formula & symmetry & case & method & remark & result & experiment \\
\hline
Sr4Ag2Cu2Bi3As & Imm2 & - & PET-OMat-S (machine-learned potential) & - & highest phonon frequency at q = 0 for the cell used in the calculation 163.7 cm^-1; enthalpy of mixing ΔH_mix from the P-6m2 end members Sr2AgCuAs2 and Sr2AgCuBi2 30.03 meV/atom & - \\
Ga2Cu3Mg & P6_3/mmc & (10-10) facet, 7.2 Å film & GGA-PBEsol & - & electron work function 4.43 eV & - \\
Ca3Lu4O9 & R3 & neutral Lu vacancy (site 4 of 4), 32-atom cell & r²SCAN & - & total spin magnetic moment of the cell 3 μB; largest local magnetic moment (spin contribution) 0.435 μB & - \\
Sb2AsS2 & C2/m & Ga substituting for Sb (3-fold site), 1 in 12 & rVV10 & doubtful: the average over energy may be far from the value at the Fermi level itself, and can even change the other way & density of states within about 0.4 eV of the Fermi energy 0.036 states/eV per atom & - \\
Al5Si & P31m & Ga substitutional on Si (Ga_Si), 1 in 12 & r²SCAN & - & density of states within about 0.4 eV of the Fermi energy 0.402 states/eV per atom & - \\
AlRh3 & I4/mmm & (100) facet, 3.8 Å film & PET-MAD-S 1.6 (machine-learned potential) & - & E_surf 2.36 J/m² & - \\
SnMn3C & Cmcm & - & SevenNet-l3i5 (machine-learned potential) & - & formation energy per atom -0.03 eV/atom & - \\
4H hexagonal Ag & - & (11-20) facet, 7.2 Å film & LDA & doubtful: it includes the strain energy of another functional's geometry & E_surf 1.28 J/m² & Ag (Fm-3m): mean surface energy 1.14 J/m² \\
Cu3Ni & P4/mmm & (110) facet, 3.5 Å film & LDA & doubtful & density of states within about 0.2 eV of the Fermi energy 1.054 states/eV per atom & - \\
δ-Ni2Al3 & P-3m1 & - & GGA-PBEsol & - & density of states within about 0.4 eV of the Fermi energy 0.298 states/eV per atom & - \\
CuGeNO & Pmc21 & (010) surface, 20.2 Å film & HSE & - & mean nearest-neighbour (NN) spacing 1.818 Å; slab thickness between the outermost nuclei 17.07 Å; shortest interatomic contact 1.748 Å & - \\
FeSrO6I & P312 & S substitutional on I (S_I), 1 in 6 & r²SCAN & not the ground state & computed largest spacing between adjacent energy levels near the Fermi level 0.624 eV; computed E_gap (HOMO-LUMO) 0.000 eV & - \\